DFT results

Ta adatom on free-standing 1H-phase MoS2 monolayer under 6% biaxial tension with a top-face and a bottom-face S vacancy placed as close as possible, where it lands, in a periodic sheet of 79 atoms / r2SCAN+rVV10 / top filled electronic level, measured from the vacuum level on the side where the atom sits: -5.59 eV / lowest unoccupied level relative to vacuum on the atom side: -5.09 eV
lone lead atom on a free-standing one-layer InSe membrane with one missing Se atom in the top face, where it lands from above, in a periodic sheet of 63 atoms / HSE06+rVV10 on r2SCAN+rVV10 geometries / top filled electronic level, measured from the vacuum level on the side where the atom sits: -5.70 eV / lowest unoccupied level relative to vacuum on the atom side: -4.63 eV
one Ga atom on free-standing monolayer 1H-MoTe2 with one Te vacancy in the upper face, where it lands from above, in a periodic sheet of 62 atoms / r2SCAN+rVV10 / top filled electronic level, measured from the vacuum level on the side where the atom sits: -5.01 eV / lowest unoccupied level relative to vacuum on the atom side: -4.57 eV